First-principles data

At the r2SCAN level, YbMgTl2 in Fm-3m shows a reflectance trough wavelength of 430 nm and a reflectance at the dip minimum of 43 %.
At the r2SCAN level, Sc5Ni2Si in I4/mcm shows a reflectance trough wavelength of 480 nm and a reflectance at the dip minimum of 45 %.
At the r2SCAN level, NbFeIrGa in F-43m shows a reflectance trough wavelength of 510 nm and a reflectance at the dip minimum of 48 %.
At the r2SCAN level, SrAg4Bi in F-43m shows a reflectance trough wavelength of 450 nm and a reflectance at the dip minimum of 53 %.
According to r2SCAN, MgIr2B2 in Fddd has a reflectance trough wavelength of 460 nm and a reflectance at the dip minimum of 32 %.
At the r2SCAN level, Ti3Rh2Sn3 in P-62m shows a reflectance trough wavelength of 460 nm and a reflectance at the dip minimum of 49 %.
According to r2SCAN+rVV10, Nd5Sb3 in P63/mcm has a reflectance trough wavelength of 520 nm and a reflectance at the dip minimum of 34 %.
At the r2SCAN level, TbAsSe in Pnma shows a reflectance trough wavelength of 420 nm and a reflectance at the dip minimum of 32 %.
At the r2SCAN level, Sc6Au5 in Immm shows a reflectance trough wavelength of 510 nm and a reflectance at the dip minimum of 29 %.
At the r2SCAN level, WRu2P in P4/mmm shows a reflectance trough wavelength of 410 nm and a reflectance at the dip minimum of 54 %.
According to r2SCAN, Zr4N in Pm-3m has a reflectance trough wavelength of 470 nm and a reflectance at the dip minimum of 51 %.
At the r2SCAN level, indium monoselenide in I4/mmm shows a reflectance trough wavelength of 470 nm and a reflectance at the dip minimum of 46 %.